distorted form of the adsorbate-free c-TaN(100) surface, surface Ta atom (bonded to 5 N, and to F of the adsorbate; 0.5 Å below the adsorbate-free surface's top heavy atom; one of 2 alike) beside reacted XeF2 (split into Xe (on Ta) and 2 × F (on Ta)), coverage 0.65 per nm² by r2SCAN ΔSCF on r2SCAN+rVV10 geometries (remark: its lab check passed, but had no case like this; the thin slab distorts; the surface is metastable, as it has a lower form; the slab is probably too thin, so it may be 0.4 eV off; other products may be lower) => Ta 4f7/2 core-level shift with respect to the substrate line 0.31 eV, initial-state contribution to the Ta 4f7/2 core-level shift relative to the substrate peak 0.15 eV, ΔBE_final(Ta 4f7/2) vs. substrate peak 0.16 eV
bare Si(100), with buckled dimers (p(2×2)), Ta atom (bonded to 5 F, and to Si of the surface) of intact adsorbed TaF5, coverage 0.85 per nm² by PBEsol ΔSCF on r2SCAN+rVV10 geometries (remark: not checked against measurements; partly dissociated, with a bond stretched by over 18%; less sure, as electrons probably drifted into a level that the hole pulls down; less sure for a transition metal in a compound) => XPS chemical shift of Ta 4f7/2 vs. Ta bonded to 5 F in TaF5(g) -3.68 eV
amorphous SiO2 surface with OH at an areal density of 4.1 nm⁻², Ta atom (in C10H31N5Ta; bonded to 5 N, and to O of the surface) of reacted Ta(NMe2)5 (turned into C10H31N5Ta (with H from the slab, on O)), coverage 0.69 per nm² by r2SCAN ΔSCF on r2SCAN+rVV10 geometries (remark: not checked against measurements; one small patch, and a learned potential made the glass; the surface is metastable, as it has a lower form; other products may be lower; less sure for a transition metal in a compound) => core-level Ta 4f7/2 binding-energy shift (relative to Ta bonded to 5 N in gaseous Ta(NMe2)5) 0.60 eV, initial-state part of the Ta 4f7/2 shift (relative to Ta bonded to 5 N in gaseous Ta(NMe2)5) 1.16 eV, final-state (screening) part of the Ta 4f7/2 shift (relative to Ta bonded to 5 N in gaseous Ta(NMe2)5) -0.56 eV
Ru(0001), with a quarter layer of O in hcp hollows (2×2), Ta atom (bonded to 5 F, and to O of the surface) of intact adsorbed TaF5, coverage 0.99 per nm² by PBEsol ΔSCF on r2SCAN+rVV10 geometries (remark: not checked against measurements; less sure for a transition metal in a compound) => Ta 4f7/2 chemical shift from tantalum bonded to 5 F in the free TaF5 molecule, vacuum-referenced by adding the adsorbate-free surface's work function -4.00 eV
clean Si-Co-Si trilayer-terminated CoSi2(111), Ta atom (bonded to 5 Cl, and to Co and 3 Si of the surface) of intact adsorbed TaCl5, coverage 0.91 per nm² by r2SCAN ΔSCF on r2SCAN+rVV10 geometries (remark: not checked against measurements; at best metastable, as a reacted form is lower; less sure for a transition metal in a compound) => Ta 4f7/2 chemical shift from tantalum bonded to 5 Cl in the free TaCl5 molecule, vacuum-referenced by adding the adsorbate-free surface's work function -3.77 eV, Ta 4f7/2 BE shift due to initial-state effects, relative to Ta with bonds to 5 Cl in TaCl5 vapor, with the adsorbate-free surface's WF added -0.61 eV, core-hole screening part of ΔE_B(Ta 4f7/2) relative to Ta coordinated by 5 Cl in TaCl5(g), with the adsorbate-free work function Φ added -3.16 eV
amorphous Si3N4 with areal densities of 4.3 × 10¹⁴ NH2/cm² and 4.3 × 10¹⁴ NH/cm², Ta atom (bonded to 5 Cl, and to N of the surface) of intact adsorbed TaCl5, coverage 0.86 per nm² by PBEsol ΔSCF on r2SCAN+rVV10 geometries (remark: not checked against measurements; one small patch, and a learned potential made the glass; the surface is metastable, as it has a lower form; a bond of the surface opens; less sure, as electrons probably drifted into a level that the hole pulls down; less sure for a transition metal in a compound) => XPS chemical shift of Ta 4f7/2 vs. Ta bonded to 5 Cl in TaCl5(g) -3.47 eV
pristine RuAl (110) facet, Ta atom (in C8H24N4Ta; bonded to 4 N, and to 2 Ru and 2 Al of the surface) of reacted Ta(NMe2)5 (split into C8H24N4Ta (on Al and Ru), C2H5N (on Al and Ru) and H (on Ru)), coverage 1.00 per nm² by RPBE ΔSCF on r2SCAN+rVV10 geometries (remark: not checked against measurements; other products may be lower; less sure for a transition metal in a compound) => core-level Ta 4f7/2 binding-energy shift (relative to Ta bonded to 5 N in gaseous Ta(NMe2)5, after adding the adsorbate-free surface's work function) -0.70 eV